Formula; Case; Functional; Remark; Core-level Zn 2p3/2 binding-energy shift (relative to the substrate's own line) [eV]
hydroxylated (0001) surface of wurtzite ZnO with 5.6 bridging OH groups per nm²; "surface Zn atom (bonded to 3 O; 1.5 Å below the adsorbate-free surface's top heavy atom) beside reacted AlMe3 (split into C2H6Al (on O) and CH3 (on Zn)), coverage 0.92 per nm²"; PBEsol ΔSCF on r2SCAN+rVV10 geometries; "its lab check passed, but had no case like this; the slab has an unscreened polarization field; the slab's own field lowers the top's lines by roughly 0.2 eV against the substrate's; other products may be lower"; 0.57